Formula & Symmetry & Functional & Result \\
\hline
TaW & Cmme, orthorhombic & DFT-r2SCAN & shear modulus 96.5 GPa; Young's modulus 257 GPa; Poisson ratio 0.33; density 18 g/cm³; hydrostatic bulk modulus 253 GPa; universal anisotropy index 0.18 \\
HfPd4Au4 & I4/mmm & DFT-r2SCAN & calculated band gap with spin-orbit coupling 0.00 eV \\